We ran DFT-r2SCAN on an IrRuO4(101) slab (I41md) (outermost layer Ru, subsurface O and IrO2) and found that its E_vac − E_F is 4.1 eV.
We ran DFT-r2SCAN on a PdIrLa2As2O2(001) slab (P-4m2) (outermost layer La, subsurface 2 O) and found that its E_vac − E_F is 3.3 eV.
When a NiCaSi2(010) slab (Cmcm) (outermost layer a half-occupied layer of Ca, subsurface Si) is calculated with DFT-r2SCAN, the E_vac − E_F is 2.5 eV.
When the (001) surface of YPd5Al2 (I4/mmm) (ending in YPd over 2 Pd) is calculated with DFT-r2SCAN, the E_vac − E_F is 3.8 eV.
When a Rh2Yb(311) slab (Fd-3m) (outermost layer a half-occupied layer of Rh, subsurface Yb) is calculated with DFT-r2SCAN, the E_vac − E_F is 3.8 eV.
When the (111) surface of ScHf6N8 (Fm-3m) (ending in half a plane of Hf over 4 N) is calculated with DFT-r2SCAN, the E_vac − E_F is 3.5 eV.
We ran DFT-r2SCAN on a RuSm3(001) slab (Pnma) (outermost layer Ru, subsurface Sm) and found that its E_vac − E_F is 3.1 eV.
When a RhCr3N(111) slab (Pm-3m) (outermost layer Cr3Rh, subsurface N) is calculated with DFT-r2SCAN, the E_vac − E_F is 4.7 eV.
We ran r²SCAN+rVV10 on an Y6Ge2Te3S(100) slab (C2/m) (outermost layer Y, subsurface GeTe) and found that its E_vac − E_F is 3.6 eV.
We ran DFT-r2SCAN on a Ni3Te2Se4(100) slab (C2/m) (outermost layer Te, subsurface Ni) and found that its E_vac − E_F is 4.5 eV.
We ran DFT-r2SCAN on a BiNbTi2(100) slab (P4/mmm) (outermost layer NbBi, subsurface 2 Ti) and found that its E_vac − E_F is 3.9 eV.
When a Ga3PtSr2(10-12) slab (P-6m2) (outermost layer 2 Ga, subsurface Sr) is calculated with DFT-r2SCAN, the E_vac − E_F is 3.4 eV.
When the (20-1) surface of Ce4Ni6Al23 (C2/m) (ending in Al over CeNi, Al and Ce) is calculated with DFT-r2SCAN, the E_vac − E_F is 3.4 eV.
When a PtNiSi2(100) slab (P21/m) (outermost layer a half-occupied layer of Si, subsurface Si and 2 Ni) is calculated with DFT-r2SCAN, the E_vac − E_F is 4.8 eV.
We ran r²SCAN+rVV10 on the (111) surface of YTe2 (P4/nmm) (ending in Y over Te) and found that its E_vac − E_F is 4.5 eV.
When a PdNb9As7(10-10) slab (P-6) (outermost layer As, subsurface NbAs) is calculated with DFT-r2SCAN, the E_vac − E_F is 4.2 eV.
When a niobium(III) oxide(100) slab (C2/c) (outermost layer O, subsurface Nb) is calculated with DFT-r2SCAN, the E_vac − E_F is 4.1 eV.
We ran DFT-r2SCAN on the (110) surface of La9Ru4In5 (I4/mmm) (ending in LaIn3 over 4 La) and found that its E_vac − E_F is 3.6 eV.
When the (110) surface of La3Au3Bi4 (I-43d) (ending in LaAu over Bi) is calculated with r²SCAN+rVV10, the E_vac − E_F is 3.8 eV.
We ran DFT-r2SCAN on the (100) surface of MgPd5As (P4/mmm) (ending in half a plane of MgPd2 over Pd3As) and found that its E_vac − E_F is 4.5 eV.
We ran DFT-r2SCAN on the (010) surface of Y3Ge7 (Cmmm) (ending in Y over Ge) and found that its E_vac − E_F is 2.4 eV.
We ran DFT-r2SCAN on a Zn3PtMg2(01-12) slab (R-3m) (outermost layer 2 Zn, subsurface Mg) and found that its E_vac − E_F is 4.2 eV.
When a (10-10)-oriented surface of freboldite (cobalt(II) selenide) (outermost layer Se, subsurface 2 Co) is calculated with DFT-r2SCAN, the E_vac − E_F is 5.4 eV.
We ran DFT-r2SCAN on a Ti2Zr2GeSi(001) slab (P4mm) (outermost layer Zr, subsurface Ge) and found that its E_vac − E_F is 3.2 eV.
When an IrYSi2(001) slab (Immm) (outermost layer a half-occupied layer of Y, subsurface 2 Si) is calculated with DFT-r2SCAN, the E_vac − E_F is 2.7 eV.
When a Pt5Pd2Zr(001) slab (I4/mmm) (outermost layer Pd, subsurface Pd) is calculated with DFT-r2SCAN, the E_vac − E_F is 5.0 eV.
We ran DFT-r2SCAN on a skutterudite Co2Ge3S3(01-12) slab (outermost layer a half-occupied layer of S, subsurface Ge2S2) and found that its E_vac − E_F is 4.9 eV.
When a PdIr3Ba2Sb4(001) slab (P-4m2) (outermost layer Ba, subsurface Ir) is calculated with DFT-r2SCAN, the E_vac − E_F is 1.9 eV.
We ran DFT-r2SCAN on a Co6HfGe6(10-10) slab (P6/mmm) (outermost layer a half-occupied layer of Ge, subsurface 4 Co) and found that its E_vac − E_F is 4.9 eV.
We ran DFT-r2SCAN on a C14 Laves phase Cu3Mg2Si(10-11) slab (outermost layer Mg, subsurface 2 Cu) and found that its E_vac − E_F is 4.1 eV.
When a ZnMnY2C(110) slab (P4/mmm) (outermost layer MnZnC, subsurface 2 Y) is calculated with DFT-r2SCAN, the E_vac − E_F is 4.4 eV.
We ran DFT-r2SCAN on a Mg17Sr2(10-10) slab (P63/mmc) (outermost layer 4 Mg, subsurface SrMg6) and found that its E_vac − E_F is 3.5 eV.